Calculated properties

At the DFT (LDA) level, Al3PAsSb (Cm) (remark: doubtful) shows an effective mass of electrons of 0.33 m0.
According to DFT (r2SCAN), HgScOSe (C2/m, monoclinic) has an effective mass of electrons of 1.03 m0.
According to DFT (r2SCAN), BaMgC4 (Cmmm) has an effective mass of electrons of 0.54 m0.
At the DFT (PBEsol) level, MnGa2S3O (P1) shows an effective mass of electrons of 1.24 m0.
According to DFT (r2SCAN), B<sub>6</sub>AsN<sub>5</sub> (P31m, trigonal) has an effective mass of electrons of 0.39 m0.
At the DFT (r2SCAN) level, PbHg3ZnTe5 (R3m) shows an effective mass of electrons of 0.07 m0.
At the rMGGAC level, CaTaNbO<sub>6</sub> (Cm, monoclinic) shows an effective mass of electrons of 1.51 m0.
At the rSCAN level, Al<sub>3</sub>PAs<sub>2</sub> (Imm2, orthorhombic) (remark: doubtful) shows an effective mass of electrons of 0.32 m0.
At the vdW-DF2 level, LiTlS (P4/nmm, tetragonal) (remark: doubtful) shows an effective mass of electrons of 0.32 m0.
According to HISS, Ba<sub>2</sub>SiSe<sub>5</sub> (Cm, monoclinic) has an effective mass of electrons of 0.91 m0.
According to DFT (PBEsol), Ba<sub>2</sub>BiNbO<sub>6</sub> (C2/m, monoclinic) has an effective mass of electrons of 0.48 m0.
At the DFT (r2SCAN) level, RbBe<sub>4</sub>As<sub>3</sub> (P4/mmm, tetragonal) shows an effective mass of electrons of 0.38 m0.